Calculated properties

## (111) indium monotelluride-II surface, top layer a half-occupied layer of In, then Te
r2SCAN+rVV10 results
isotropic part of the surface stress tensor (positive for tension): 0.8 N/m